DFT results

Within MS-PBEl, orthorhombic Ga4AlAs3Sb2 in No. 44 (+1.5% biaxial strain in the (100) plane, other dimensions held) (remark: doubtful: the gap is so narrow that the bands may be crossed or inverted) is found to have a calculated minimum direct energy gap of 0.136 eV. Within HSE06 hybrid DFT, monoclinic LiCuAl2Se2S2 in No. 5 is found to have an electron effective mass m* of 0.30 m_e. triclinic Zn3SnHg2S6 in No. 1 was studied in DFT (PBEsol), where its θD^el equals 164.7 K. Within HSE06 hybrid DFT, orthorhombic NbMoRuIr5 in No. 25 is found to have a density of electronic states g(E) within roughly 0.2 eV on either side of the Fermi level of 0.293 states/eV per atom. Within DFT-LDA, monoclinic AuAl2S3I in No. 8 is found to have a calculated VBM–CBM gap of 1.20 eV. trigonal Al9In3N2 in No. 164 was studied in PET-MAD-S 1.6 (machine-learned potential), where its formation energy equals 0.03 eV atom⁻¹. rhombohedral MgTi3Pt4 in No. 166 (on the lattice of MgTi3Co4) was studied in DFT (PBEsol), where its density of electronic states g(E) within roughly 0.2 eV on either side of the Fermi level equals 0.705 states/eV per atom. tetragonal NaGaTe2 in No. 115 (+1% biaxial strain in the (001) plane) was studied in HLE17, where its calculated minimum direct energy gap equals 0.853 eV. tetragonal TaPdAg in No. 107 was studied in MACE-MPA-0 (machine-learned potential), where its volume equals 16.6 A^3/atom. Fe7Pt in P4/mmm was studied in EAM (force field), where its K0 equals 204 GPa. Within optB88-vdW, tetragonal Pb2GeSiP4 in No. 82 is found to have a volume of 23.6 A^3/atom. Within DFT (PBEsol), hexagonal lithium peroxide (-4.5% biaxial strain in the (10-10) plane) (remark: doubtful) is found to have a directional harmonic mean hole mass ⟨1/mh*⟩⁻¹ of 1.719 m_e. cubic MgTaRuPt in No. 216 was studied in r2SCAN meta-GGA, where its crystallographic density Dx equals 13.32 g/cm³, its mean nearest-neighbour distance equals 2.728 angstrom, its cell parameter a equals 6.300 angstrom and its mean bond length between the Pt site and its 8 nearest neighbours equals 2.728 angstrom. Within DFT (PBEsol), tetragonal Ga2SiSe in No. 122 is found to have a volume of 22.9 A^3/atom. SrLaVO4 in Cmmm was studied in SevenNet-0 (machine-learned potential), where its volume equals 14.0 A^3/atom. rhombohedral Al6N5P in No. 146 was studied in PET-OMAD-S (machine-learned potential), where its K0 equals 164 GPa. Within HSE06 hybrid DFT, orthorhombic Cu2CdSiS4 in No. 40 (remark: doubtful: it includes the strain energy of another functional's geometry) is found to have a formation energy of -0.48 eV atom⁻¹. rhombohedral VMn3Se6 in No. 148 was studied in DFT (PBEsol), where its magnetization M equals 0.91 Bohr magnetons per atom. Within TASK, tetragonal Mn4VFeSi2N2 in No. 97 is found to have a magnetization M of 1.18 Bohr magnetons per atom. monoclinic Pb6SnS3Se4 in No. 8 was studied in DFT-LDA (remark: doubtful: it includes the strain energy of another functional's geometry), where its formation energy equals -0.64 eV atom⁻¹. tetragonal HfPd2Cu in No. 139 was studied in PET-MAD-S 1.6 (machine-learned potential), where its volume equals 15.1 A^3/atom. Within r2SCAN meta-GGA, AgPtAu6 in I4/mmm (on the lattice of MgPtAu6) is found to have a K0 of 166 GPa. orthorhombic SnCu3O4 in No. 38 was studied in r2SCAN meta-GGA (remark: doubtful: it includes the strain energy of another functional's geometry), where its energy per atom referenced to the I-42m atomic arrangement equals 27.04 meV/atom. Within r2SCAN meta-GGA, cubic HfFe2 in No. 227 (spins parallel) is found to have a density of electronic states g(E) within roughly 0.2 eV on either side of the Fermi level of 0.483 states/eV per atom, a spin polarization near EF of -2.21 % and a maximum spin magnetic moment on a single atom of 2.468 μ_B. Within mTASK, cubic Ba2GaNbO6 in No. 225 is found to have a calculated VBM–CBM gap of 4.50 eV. Within DFT (PBEsol), Ni2AgSn in F-43m is found to have a density of electronic states g(E) within roughly 0.2 eV on either side of the Fermi level of 0.589 states/eV per atom and an average Fermi velocity of 5.972 10⁵ m/s. tetragonal Sr2Ca2Sb2Te in No. 139 was studied in rSCAN (remark: doubtful), where its electron effective mass m* equals 0.13 m_e. Within r2SCAN+SOC, rhombohedral Zr2VAl3 in No. 166 (spins ferromagnetic) is found to have a magnetization M of 0.18 Bohr magnetons per atom. Within PET-OMAD-S (machine-learned potential), tetragonal Ca5Cd4Al in No. 123 is found to have a G_VRH of 19.98 GPa, a modulus of elasticity (Hill average) of 50.74 GPa, a C11 of 49.27 GPa, a C12 of 30.38 GPa, a C13 of 30.34 GPa and a C33 of 49.83 GPa. Within r2SCAN meta-GGA, orthorhombic GePbC in No. 46 (at 9 GPa) is found to have a density of electronic states g(E) within roughly 0.2 eV on either side of the Fermi level of 0.336 states/eV per atom. Within HSE06 hybrid DFT, cubic Co7Ag in No. 225 is found to have a density of electronic states g(E) within roughly 0.2 eV on either side of the Fermi level of 0.295 states/eV per atom, a spin polarization near EF of -17.33 % and a maximum spin magnetic moment on a single atom of 2.189 μ_B. Within DFT (PBEsol), monoclinic MgAl in No. 12 (on the lattice of MgGa) (remark: doubtful) is found to have an average Fermi velocity of 10.60 10⁵ m/s.